DFT results

PBEsol+DMFT at 600 K, paramagnetic gives rhombohedral MgTi₂O₄ in R3m (double counting: following, kelvin: 600) a DMFT spectral gap in the paramagnetic state of 0.0 eV, a correlation-induced mass enhancement calculated with DMFT of 1.9, a Sommerfeld coefficient γ per formula unit from DMFT of 22.6 mJ/(mol K²), a largest persistent on-site moment along one axis in the paramagnetic DMFT solution of 0.5 Bohr magnetons and a largest instantaneous local magnetic moment along one axis from DMFT of 1.36 Bohr magnetons.